Task: estimate the r2SCAN + spin-orbit coupling result for RaCu$_2$O$_2$ (No. 141).
Answer: r2SCAN gap with SOC 1.61 eV

Task: estimate the r²SCAN result for MnAu$_4$Zn$_3$ (No. 123).
Answer: K$_0$ 131 GPa